Calculated properties

rVV10 predicts that v_S[0] (site 3 of 5) in ZrHf3S5Te3 (Pm) (24 atoms/cell) (remark: doubtful: the moment doesn't fit the electron count, so bands are partly filled on this k-mesh) has a computed gap between filled and empty levels of 0.000 eV.
rVV10 gives Cu_In in β-indium monoselenide (1 of 16 replaced) a computed gap between filled and empty levels of 0.000 eV.
DFT-r2SCAN predicts that ordered In0.8Ga0.2As (I-4m2) has a computed gap between filled and empty levels of 0.141 eV.
DFT-HSE06 predicts that Co2S25 (P1) (middle pair) has a computed gap between filled and empty levels of 1.101 eV.
RS-DDH predicts that Mg_Tl in thallium chloride (Fm-3m) (1 of 16 replaced) has a computed gap between filled and empty levels of 0.000 eV.
DFT (LDA) gives v_Sb[0] (site 3 of 3) in GaIn5Sb6 (P1) (36 atoms/cell) a computed gap between filled and empty levels of 0.000 eV.
r2SCAN+rVV10 predicts that Fr2NaTlCl6 (Fm-3m) has a computed gap between filled and empty levels of 2.369 eV.
LC-ωPBE gives Au_Mg in ZnMgSi2P4 (I-4) (1 of 5 replaced) a computed gap between filled and empty levels of 4.501 eV, a net spin moment of the cell of 1 μB and a largest spin moment on one atom of 0.249 μB.